When a neutral Sb atom on Si's site in clean Si(001)-2×1 whose outermost atomic layer is As (surface supercell of 2.36 nm²) is calculated with r2SCAN+rVV10 (remark: this method missed its lab check; includes a rearrangement of the surface), the layer-9-to-layer-3 segregation energy, beneath-dimer-row position, negative values favour segregation is 0.23 eV.